Computed values

## Fe7B3(21-30) surface (P6_3mc)
r2SCAN results
surface energy per unit area: 2.7 J/m2